{"formula": "Nb4MnRh5", "sg": "P4/mmm", "xc": "DFT (r2SCAN)", "density of states at the Fermi level [per eV per atom]": 0.77}
{"formula": "Rb₃La₂NpSe₆ (rubidium lanthanum neptunium selenide)", "sg": "C2/m", "xc": "r²SCAN+rVV10 shifted to the HSE06 gap", "n(589 nm, E ⊥ ab)": 2.23, "refractive index at 589 nm for light polarized along b": 2.41, "refractive index n_a at 589 nm": 2.55}
{"formula": "RbKTlCl₃ (rubidium potassium thallium chloride)", "sg": "P2₁/m", "xc": "r²SCAN+rVV10", "energy separation between the two highest valence bands [eV]": 0.03}
{"formula": "MgSc6Se8", "sg": "Fm-3m", "xc": "DFT (r2SCAN)", "shear modulus G [GPa]": 50.1, "elastic modulus [GPa]": 124, "Poisson ratio (ν)": 0.23, "ρ_calc [g/cm3]": 4.77, "hydrostatic bulk modulus [GPa]": 77.8, "universal anisotropy factor A_U": 0.59}